First-principles data

Formula  System  Method  Length of the Si–O bond to the leaving group [Å]
first intermediate in the aqueous cleavage of the Si-O bond of SiF2-O in the ring SiF2O(SiH2O)3 (a cluster model of SiO2) by HF with H3O⁺  3 further explicit waters, etchant at 1 mol/L, its parts already together, associative path; at this point: adduct  B3LYP-D4/C-PCM  1.682